r²SCAN gives RhAsP in P2₁/c, no. 14 a volume of 16 Å³ per atom.
r2SCAN+rVV10 predicts that V₂O₅ in P2₁/c, no. 14 has a mean Bader basin volume (V) of 7.1 Å³ and a mean Bader basin volume (O) of 14.3 Å³.
r²SCAN gives NiPd₇Pt₄ in P-3m1, no. 164 a theoretical band gap with spin-orbit coupling of 0.00 eV.
r²SCAN gives Co₅Ni in Amm2, no. 38 an elastic constant (C11) of 426 GPa, an elastic constant (C12) of 123 GPa, an elastic constant (C13) of 136 GPa, an elastic constant (C22) of 373 GPa, an elastic constant (C23) of 191 GPa and an elastic constant (C33) of 343 GPa.
r²SCAN predicts that Nb₂MoCo in P4/mmm, no. 123 has a reflectance (450 nm) of 60 %, a reflectance (550 nm) of 63 %, a reflectance (633 nm) of 64 % and a reflectance (650 nm) of 64 %.
r2SCAN + SOC gives BaSrF4 in P4/mmm a valence spin splitting of 0.00 meV, a valence spin splitting coefficient α of 0.00 eV Å, a conduction spin splitting of 0.00 meV and a conduction spin splitting coefficient α of 0.00 eV Å.
r²SCAN predicts that Sc2RuCuGa4 in Amm2 has a colour CIELAB (L*) of 77, a colour CIELAB (a*) of 3, a colour CIELAB (b*) of 1 and a colour CIELAB (C*) of 3.
r²SCAN gives Fe₄Ni₁₅Sn in P4/mmm, no. 123 a resistivity times mean free path along worst axis of 20.3 ×10⁻¹⁶ Ω m² and a spin polarisation of current of 73 %.